First-principles data

- AlN, Ti<sub>Al</sub>, net spin moment: 1 μB for charge 0, 2 μB for charge -1: HISS (remark: such values missed their lab check) vertical emission energy for recombination of a conduction band electron with the defect in charge state 0 0.44 eV, optical ionization energy (vertical) for electron detrapping from charge -1 2.21 eV, E<sub>em</sub> for hole capture at q = -1 (vertical, if radiative) 4.41 eV, vertical photoionization energy for hole emission from charge state 0 6.17 eV
- c-In<sub>2</sub>O<sub>3</sub>, Rh<sub>In</sub>, charge +1, spin 1/2, on the In site with 6 O at a mean 2.18 Å, about Ci symmetry, nucleus: O with 4 In at 2.11 to 2.24 Å, 4.06 Å from the atom with the most spin, mean of 2 alike: HSE06 spin-up minus spin-down p occupation in the atom's PAW sphere 0.011 electrons
- SiI<sub>3</sub>OH* → SiI<sub>3</sub>* + OH* on Si-terminated Mo<sub>5</sub>Si<sub>3</sub>(110): harmonic transition-state theory on optB88-vdW//rev-vdW-DF2 (remark: the same calculation in rev-vdW-DF2 missed its lab check on barriers; the path may rise further; only an estimate, as no saddle converged) log10 of the site-normalized backward rate constant in s⁻¹ at unit coverages, 300 °C 2.1, log10 of the reaction probability per incident gas molecule at 300 °C 0.0
- TiSi in Pnma, No. 62, randomly distributed substitutional Ti on Si sites, defect site fraction 3.1/100 overall, 6% on Si sites, spin-polarized with FM initial guess: PBEsol (remark: relaxed without spin) mean absolute local magnetic moment 0.00 μB, largest local magnetic moment magnitude 0.09 μB
- GaAs, Pt<sub>Ga</sub>, charge 0, spin 3/2, about Td symmetry, nucleus: Ga with 4 As at 2.45 to 2.46 Å, 8.01 Å from the atom with the most spin, mean of 12 alike: PBEsol on HSE06 geometries (remark: the ground state is unsure) site spin magnetisation (Voronoi-cell integration) 0.008 electrons
- excess Sn atom in non-crystalline Si<sub>2</sub>N<sub>2</sub>O, lowest-energy site per supercell, averaged over supercells: DD-PBE0 on r2SCAN geometries (remark: not checked against measurements; a learned potential made the glass; the guest binds to a flaw of the glass in some cells) (0/+2) defect level above the top of the valence band 2.45 eV
- OsAl in Pm-3m, Re on Os's site: RPBE on r2SCAN geometries (remark: not checked against measurements) defect formation energy of dissolved Re, chemical potentials fixed by bulk Re and bulk Os 0.70 eV
- hexagonal La<sub>2</sub>O<sub>3</sub> in P-3m1, No. 164, Y<sub>La</sub>, net charge -1, electron spin 1/2, roughly Cs local symmetry: HSE06 (remark: the defect's images may have set the spin's place) total spin-up minus spin-down population of the La atoms 0.45 electrons, total spin-up minus spin-down population of the O atoms 0.48 electrons, total spin-up minus spin-down population of the Y atoms 0.06 electrons
- SrTiO<sub>3</sub> perovskite (1 Sc replacing Ti, 1 H interstitial, 8-f.u. cell), zero-stress geometry in P1, lowest-energy atomic arrangement found, axes chosen so that a<sub>pc</sub> ≤ b<sub>pc</sub> ≤ c<sub>pc</sub>: r2SCAN+rVV10 (remark: this method missed its lab check; the cell is polar, so this may be a frozen ferroelectric's response; omits the quantum motion that keeps real SrTiO3 non-polar) Δε<sub>soft</sub>/ε<sub>ion</sub> along a 0.25
- α-PbO2-type TiO2 with 1 In for Ti and 1 Cl for O in 16 formula units, lowest arrangement found, stress-free: PBEsol (remark: the same calculation in r2SCAN+rVV10 missed its lab check; the rutile cell can't hold a distortion that may lower it; these methods wrongly put other TiO2 phases below rutile; the α-PbO2-type cell's phonons weren't tested) relative phase energy E − E(rutile) -3.1 meV per formula unit
- rutile GeO2 in P42/mnm, vanadium (V, which isn't a vacancy) on Ge's site: HSE06 (remark: this method missed its lab check on levels) zero-phonon line (ZPL) for hole capture at q = -1 2.69 eV, relaxation energy for hole capture in charge state -1 0.87 eV, mean phonon energy of the q → q + 1 hole-capture transition with q = -1 90 meV, S (Huang–Rhys, lower bound) for h⁺ capture at q = -1 9.6, classical energy barrier for hole capture by multiphonon emission at charge -1 0.95 eV, E<sub>em</sub> (radiative h⁺ capture, initial charge -1) 1.82 eV
- the reaction AlCl3* → AlCl2* + Cl* on Al/Sc-terminated Al3Sc(111) precovered with 10.3 Sc per nm², 1.16 nm² cell: harmonic transition-state theory on RPBE//rev-vdW-DF2 (remark: the surface itself rearranges; the program warned about an electronic state; may be too fast, as any rise to the separated fragments isn't counted) log10 of the reaction probability per incident gas molecule at 300 °C 0.0
- amorphous In-Ga-Zn oxide (In:Ga:Zn = 3:1:2), O atom (bonded to 2 In and 1 Ga; 3.12 Å from the defect) at an O vacancy with one H 4.4 Å away (charge -1; as H on metal; the missing O was bonded to 3 In; the metals nearest to the vacant site are In at 1.5 Å, In at 2.2 Å, Ga at 2.5 Å, In at 2.7 Å and In at 3.5 Å): r2SCAN (remark: such values missed their lab check; a learned potential made the glass; it may ionize in a larger cell; metals trap two of the electrons, and in HSE06 such forms are almost never as stable as charge +1; includes a lasting rearrangement of the glass) ¹⁷O C_Q 5.93 MHz, quadrupole asymmetry parameter η 0.10
- Al(Si) Σ11 (332)/[1-10] symmetric tilt grain boundary, fcc Al host with Si at the boundary, replacing the most tightly squeezed aluminum atom, one solute atom for every 1.12 nm²: r2SCAN (remark: this method missed its lab check) E<sub>seg</sub> relative to a substitutional site in bulk Al (negative if bound) -0.02 eV
- cubic diamond (C), C<sub>i</sub>, M<sub>tot</sub> = 1 μ_B at q = -1, M<sub>tot</sub> = 0 μ_B at q = -2, metastable state at q = -1: r2SCAN (remark: one charge would lose its carrier to a band; such values missed their lab check) PL FWHM (0 K, hole capture, initial charge -2) 0.19 eV
- m-HfO<sub>2</sub>, Ta<sub>Hf</sub>-La<sub>Hf</sub> pair, charge +1, spin 1/2, about C1 symmetry, nucleus: Hf with 7 O at 2.00 to 2.42 Å, 2.09 Å from the atom with the most spin: DD-PBE0 on HSE06 geometries site spin magnetisation (Voronoi-cell integration) -0.013 electrons